Simulation summary

When MgCd3Pt6Si2 (R3m) is calculated with N12 (remark: doubtful: it includes the strain energy of another functional's geometry), the E<sub>mix</sub> (ref. Mg<sub>2</sub>Pt<sub>3</sub>Si and Cd<sub>2</sub>Pt<sub>3</sub>Si, both R-3m) is -4.154 meV/atom.
When ordered Mg<sub>1.5</sub>Cd<sub>0.5</sub>Pt<sub>3</sub>Si (R3m, #160) is calculated with PBEsol, the E<sub>mix</sub> (ref. Mg<sub>2</sub>Pt<sub>3</sub>Si and Cd<sub>2</sub>Pt<sub>3</sub>Si, both R-3m) is -6.332 meV/atom.
We ran PBEsol on Pt<sub>3</sub>CdMgSi (R3m, #160) and found that its E<sub>mix</sub> (ref. Mg<sub>2</sub>Pt<sub>3</sub>Si and Cd<sub>2</sub>Pt<sub>3</sub>Si, both R-3m) is -12.69 meV/atom.